Computed values

At the r²SCAN+rVV10 level, Sr substituting for Ca in CaNi3Al2 (space group P6/mmm) (1 in 6) shows a DOS within ~0.4 eV of E_F of 0.418 states/eV per atom.
According to PBEsol, the (010) surface plane of barium strontium cadmium arsenide BaSrCdAs2 (space group Cmc2_1) (film 8.7 angstroms in thickness) has a surface energy σ of 0.66 J/m².